{"formula": "orthorhombic Ge2Ni2RhSc3Si", "sg": "Amm2", "xc": "LAK", "density of states within about 0.4 eV of the Fermi level [states/eV per atom]": 0.475}
{"formula": "tetragonal Ge2W", "sg": "I4/mmm", "xc": "DFT-r2SCAN", "density of states within about 0.4 eV of the Fermi level [states/eV per atom]": 0.225}
{"formula": "hexagonal Cu2InMg", "sg": "P63/mmc", "case": "neutral Mg-on-Cu antisite (MgCu), 32-atom cell", "xc": "DFT-PBEsol", "density of states within about 0.4 eV of the Fermi level [states/eV per atom]": 0.281}
{"formula": "tetragonal AsMgRu", "sg": "P4/nmm", "case": "neutral Mg monovacancy (VMg), 24-atom cell", "xc": "SG4", "density of states within about 0.4 eV of the Fermi level [states/eV per atom]": 0.423}
{"formula": "hexagonal InN3Zr4", "sg": "P63/mmc", "case": "O-on-N substitution (ON) (site 2 of 2), 1 in 18", "xc": "DFT-r2SCAN", "density of states within about 0.4 eV of the Fermi level [states/eV per atom]": 0.309}
{"formula": "tetragonal AlAuCa", "sg": "P4/nmm", "case": "In-on-Al substitution (InAl), 1 in 8", "xc": "r2SCAN+SOC", "density of states within about 0.4 eV of the Fermi level [states/eV per atom]": 0.435}
{"formula": "orthorhombic Ge2NbTiZr", "sg": "Cmmm", "xc": "DFT (LDA)", "density of states within about 0.4 eV of the Fermi level [states/eV per atom]": 0.665}
{"formula": "In5N2PAs2", "sg": "Cm", "case": "Sb substituting for As, 1 in 6", "xc": "DFT-HSE06", "density of states within about 0.4 eV of the Fermi level [states/eV per atom]": 0.026}